## FeNi3(100) surface (space group P4/nmm), thickness t = 7.3 Å
SOGGA results
work function: 4.36 eV